* hydrogen-covered silicon (001)-2×1 surface with its in-plane lattice parameter changed by +3.0%, reaction Ge2H6(g) + H* → GeH3* + GeH4(g) (exchange with a surface group; the molecule's Ge atom gives one of its own H atoms to the leaving group, and takes the surface's) at a surface Si atom, surface cell area 2.51 nm²: r2SCAN+rVV10 (remark: not checked against measurements) adsorption energy before reaction (negative if bound) -0.38 eV, reaction energy (from the separated reactants to the separated products) -0.15 eV, reaction energy (from the separated reactants to the adsorbed products, before desorption) -0.31 eV, desorption energy of the gaseous product 0.16 eV
* dried a-SiO₂ slab with a free OH coverage of 1.4 nm⁻² and strained Si exposed at the surface, O atom (bonded to C, and to Si of the surface) of intact adsorbed MeCHO, surface coverage 0.69 nm⁻²: r2SCAN ΔSCF on r2SCAN+rVV10 geometries (remark: not checked against measurements; one small patch, and a learned potential made the glass; the surface is metastable, as it has a lower form; at best metastable, as a reacted form is lower; less sure, as electrons probably drifted into a level that the hole pulls down) core-level O 1s binding-energy shift (relative to O bonded to C in gaseous MeCHO) 2.19 eV, final-state (screening) part of the O 1s shift (relative to O bonded to C in gaseous MeCHO) -1.29 eV
* the gas-phase reaction SiH3OC(CF3)(CHC(CF3)(O)) → SiH3OC(CF3)(CHCO) + CF3: a collision-limit estimate on r2SCAN-D4//PBE0-D3(BJ) with Lindemann falloff (remark: not checked against measurements) log10 of an upper bound on the rate constant in s⁻¹ (300 °C, in 100 Pa of N2) -7.4
* HfCp(NMe2)3 adsorbed on β-Si3N4(0001) with 6.0 F and 6.0 NH per nm², molecular adsorbate, areal density 0.67 nm⁻²: r2SCAN+rVV10 (remark: not checked against measurements) adsorption energy (negative if bound) -0.71 eV
* zinc-blende silicon carbide, Al_C, charge state +1, 2 unpaired electrons: r²SCAN (remark: rough, as its electronic state depends on the k-points) distance from Al to Si (the nearest Si) 2.19 Å, stretching force constant between Al and Si (the nearest Si) 17.3 eV/Å², distance from Al to Si (the 2nd to 4th nearest Si) 2.26 Å, stretching force constant between Al and Si (the 2nd to 4th nearest Si) 10.8 eV/Å²
* gas-phase dissociative ionization e⁻ + SiH3(dmae) → SiH3 + dmae⁺ (rearranged) + 2 e⁻, dmae: 2-dimethylaminoethoxo: r2SCAN-D4//ωB97X-D3(BJ) (remark: not checked against measurements) thermochemical threshold energy at 0 K 9.41 eV
* TiBr3 adsorbed on Al-terminated γ-TiAl(110): RPBE//rev-vdW-DF2 (remark: the same calculation in rev-vdW-DF2 missed its lab check on binding energies; may include the slab's own magnetism) harmonic free energy of adsorption at 10 Pa (200 °C) -0.40 eV, harmonic free energy of adsorption at 10 Pa (300 °C) -0.12 eV, harmonic free energy of adsorption at 10 Pa (400 °C) 0.15 eV
* a free-standing (010) film of 6 cation layers cut from monoclinic (P21/c) Hf0.5Zr0.5O2, Hf and Zr in alternate planes, 2×1 cell, bare: r2SCAN+rVV10 (remark: not checked against measurements) mean cation Bader charge in cation layer 1 (counted from the surface, mean of both faces) 2.62 e, mean cation Bader charge in cation layer 2 (counted from the surface, mean of both faces) 2.65 e, mean cation Bader charge in cation layer 3 (counted from the surface, mean of both faces) 2.66 e
* an isolated pair of neutral Ge and Pb atoms, lowest electronic state found, spin-unrestricted: scalar-relativistic MP2 (remark: unlike r2SCAN's) net number of unpaired spins (2 Å apart) 0.00
* Al(NEt2)3 adsorbed on bare Cu(111), molecular adsorbate, areal density 0.67 nm⁻²: vdW-DF2 (remark: the same calculation in r2SCAN+rVV10 missed its lab check; counts from the monomer, though the vapour can be largely dimers) adsorption energy (negative if bound) -0.70 eV
* isolated Rh atom on a single MoSe₂ layer, non-reacted adsorption configuration: rev-vdW-DF2 (remark: the same calculation in r2SCAN+rVV10 missed its lab check) binding energy against the free atom (positive if bound) 3.00 eV
* gas-phase reaction PH2(NHtBu) → PH + tBuNH2: ωB97M-V//PBE0-D3(BJ) (remark: not checked against measurements) reaction enthalpy at 298 K 212.8 kJ/mol, Gibbs energy of reaction at 298 K and 1 bar 168 kJ/mol, Gibbs energy of reaction at 500 K and 1 bar 137 kJ/mol, Gibbs energy of reaction at 700 K and 1 bar 106 kJ/mol
* fluorinated In₂O₃(111) surface of the bixbyite phase at a F coverage of 3.4 nm⁻², reaction InBr3* → In vacancy + InBr3(g) at a top In atom (originally bonded to 3 O and 3 F), surface unit cell of 1.78 nm²: r2SCAN+rVV10 (remark: not checked against measurements; a state may be metastable) desorption energy of the etch product 5.54 eV
* molybdenum disilicide (No. 139), tin diffusion by exchange with a vacancy, substituting for Si, as a complex with a vacant Si site: PBEsol on r2SCAN geometries (remark: not checked against measurements; activation energies built on it missed their lab check) migration barrier (within the (001) plane) 0.85 eV, upper bound on the migration barrier (in all three dimensions) 1.70 eV, top of the highest hop in which the guest moves (above the lowest guest-vacancy pair) 0.51 eV
* antipolar Pbca phase of ZrO₂ with 9.38% Ce substitution on the cation sublattice, zero pressure, one Zr₂₉Ce₃O₆₄ SQS: HSE06 on r2SCAN+rVV10 geometries (remark: not checked against measurements) highest filled level relative to the polar Pca21 phase's (aligned at the anions) -0.11 eV, lowest empty level relative to the polar Pca21 phase's (aligned at the anions) 0.01 eV
* Ru(0001) clean surface, reaction Cl* + H* → HCl (ligand's removal by adsorbed hydrogen; following HCl → Cl* + H*), surface cell area 1.01 nm²: rev-vdW-DF2//r2SCAN+rVV10 (remark: not checked against measurements) activation barrier 1.99 eV, reverse barrier (from the adsorbed products) 0.00 eV, overall barrier (largest rise from any state to a later one, desorption included) 2.34 eV
* substitutional Ta on the Pt site in freestanding 1T-PtSe₂ monolayer: HSE06 (remark: such values missed their lab check) transition level above valence band (+1/0) 1.06 eV, transition level below conduction band (+1/0) 0.92 eV, transition level relative to the vacuum level (+1/0) -5.08 eV
* wurtzite AlN with Be on 16.7% of the cation sites and Sn on 16.7% of the cation sites, stress-free, one quasi-random Al32Be8Sn8N48 cell: r²SCAN (remark: the same calculation in r2SCAN+rVV10 missed its lab check) electromechanical coupling kt² 5.1 %
* the reaction Ta(HBr)NBr3* → TaNBr3* + HBr* on N-terminated ε-TaN(10-11): harmonic transition-state theory on r2SCAN+rVV10//rev-vdW-DF2 (remark: the same calculation in rev-vdW-DF2 missed its lab check on barriers; the saddle has no imaginary mode on a rigid slab) log10 of the forward rate constant in s⁻¹ (200 °C) 5.8, log10 of the forward rate constant in s⁻¹ (300 °C) 7.0, log10 of the forward rate constant in s⁻¹ (400 °C) 7.9, log10 of the backward rate constant in s⁻¹ (300 °C, per site at unit coverages) -1.6
* In-Ga-Zn oxide (amorphous, 2:1:2 metal atomic ratio), In atom (neighbours O at 2.09, 2.14, 2.17, 2.18, 2.29 and 2.29 Å; nearest metal Ga at 3.10 Å; 4.94 Å from the defect) at an O vacancy (charge +1; the missing O was bonded to 1 In, 1 Ga and 1 Zn; nearest metals Ga at 1.9 Å, Zn at 2.1 Å, Zn at 2.6 Å, In at 3.0 Å and Ga at 3.7 Å): r²SCAN (remark: a learned potential made the glass; this form is never the stable one in HSE06) net s spin on the atom (in its PAW sphere) 0.003 electrons, net p spin on the atom (in its PAW sphere) 0.002 electrons, net d spin on the atom (in its PAW sphere) 0.001 electrons
* TaF + O⁻ channel of DEA to gaseous TaOF: ωB97M-V//ωB97X-D3(BJ) (remark: not checked against measurements; spin-contaminated) thermochemical threshold energy at 0 K 6.20 eV
* hydroxylated m-HfO₂(1̄11) with terminal and bridging OH coverages of 2.3 and 2.3 nm⁻², O atom (bonded to 2 O) of intact adsorbed O3, surface coverage 0.76 nm⁻²: r2SCAN+rVV10 shortest bond length O-O 1.26 Å, longest bond length O-O 1.31 Å, height above the adsorbate-free surface's top heavy atom 1.2 Å
* clean W(110) surface, reaction Hf(OiPr)4 → Hf(OiPr)3* + OiPr* (Hf(OiPr)4 = tetraisopropoxohafnium) at a full inhibitor layer of bis(dimethylamino)dimethylsilane (bound by SiMe2(NMe2)2 → SiC4H12N* + C2H6N*; 1.3 per nm²), 1.48 nm² surface unit cell: rev-vdW-DF2//r2SCAN+rVV10 (remark: not checked against measurements; from a constrained structure, not a true saddle; the inhibitors move aside, over an unknown barrier) transition-state energy (relative to the separated reactants) 1.76 eV, activation barrier (from the adsorbed state) 2.57 eV, shift of the transition-state energy by the inhibitor (inhibited less uninhibited surface, each at its best site) 4.66 eV
* GaN (wurtzite), Mg content 16.7% and Hf content 16.7% of cation sites, film orientation (0001), -2% biaxial strain, Ga₃₂Mg₈Hf₈N₄₈ simulation cell, one quasi-random structure: r2SCAN+rVV10 density 6.613 g/cm³, effective polar phonon frequency (perpendicular to c) 552 cm-1, effective polar phonon frequency (along c) 506 cm-1
* the gas-phase ion-pair formation e⁻ + TeCl(NMe2) → Te(NMe2)⁺ + Cl⁻ + e⁻: CCSD(T)//ωB97X-D3(BJ) (remark: not checked against measurements) thermochemical threshold energy at 0 K 6.56 eV
* Si dangling bond (backed by three N) with added O near the interface of SiO2 on Si3N4, 2.0 Å into the a-Si₃N₄ from interface 1: HSE06 (remark: one site in one model; the defect moves or rebonds away from this site) net spin moment (charge state -1) 0.00 μB, length of the O atom's shortest bond, to H (charge state -1) 0.998 Å, intrinsic atomic orbital (IAO) charge of the O atom (charge state -1) -0.86 e
* dissociation step *CHNH₂ → *NH₂ + *CH on the (111) facet of Rh: harmonic transition-state theory on optB88-vdW//rev-vdW-DF2 (remark: the same calculation in rev-vdW-DF2 missed its lab check on barriers) log10 of the forward rate constant in s⁻¹ (200 °C) 3.7, log10 of the forward rate constant in s⁻¹ (300 °C) 5.4, log10 of the forward rate constant in s⁻¹ (400 °C) 6.7, log10 of the backward rate constant in s⁻¹ (300 °C, per site at unit coverages) 1.1
* In-Ga-Zn oxide (amorphous, 2:2:1 metal atomic ratio), O atom (bonded to 3 In and 1 Ga; 3.14 Å from the defect) at interstitial H (charge -1; as H on metal; nearest metals In at 1.8 Å, In at 2.1 Å, Ga at 3.3 Å, Zn at 3.4 Å and In at 3.6 Å): r²SCAN (remark: not checked against measurements; a learned potential made the glass; usually not the lowest form at this charge; without the cell's charged background, about 0.2 eV higher per unit of positive charge; with the core hole its sign may differ) initial-state O 1s binding-energy shift (relative to its element's mean in the defect-free film) 0.09 eV, initial-state O 1s binding-energy shift (relative to the same atom without the defect) -0.14 eV
* splitting of the Si-H bond of the SiGe model compound Si(GeH₃)(OH)₂-H by the F⁻ anion in water, microsolvated by 3 extra waters, 1 mol/L etchant, associative route: PBE0-D3(BJ)/SMD//B3LYP-D4 (remark: this method missed its lab check; the change with temperature is unreliable) log10 of the Eyring rate per bond in s⁻¹ (80 °C, 1 mol/L of etchant) 1.3
* PSG with a 1:8 P:Si atomic ratio (modeled as Si₃₂P₄O₇₄), one CO2 molecule, saddle-point configuration at one amorphous cell's bottleneck, nearest atom 2.02 Å from the bottleneck center in the gas-free matrix, minimum penetrant–matrix distance C–O 2.46 Å: r2SCAN+rVV10 (remark: the glass is a bond-switching model; bonds of the glass change; what the saddle joins is unconfirmed; the barrier is only a lower bound for its path) Bader charge of the molecule -0.04 e, longest bond length in the molecule 1.168 Å, largest displacement of an atom of the glass 0.93 Å, strain energy of the glass 0.78 eV
* Ar–Sr pair (neutral atoms, isolated), head-on impact, CM-frame energies, lowest electronic state obtained: scalar-relativistic Hartree-Fock (remark: not checked against measurements) distance of closest approach (at 1000 eV) 0.544 Å, distance of closest approach (at 3000 eV) 0.3706 Å
* InGaZnO₄ (amorphous, 6.9 surface OH per nm²), I atom (bonded to In of the surface; accepting 2 H bonds from O) of reacted SiH2I2 (split into SiH2 (on O), I (on Zn) and I (on In)), surface coverage 0.86 nm⁻²: PBEsol ΔSCF on r2SCAN+rVV10 geometries (remark: its lab check passed, but had no case like this; one small patch, and a learned potential made the glass; the surface is metastable, as it has a lower form; other products may be lower) core-level I 3d5/2 binding energy (from the vacuum level of the adsorbate-free surface, calibrated to one measured line) 624.51 eV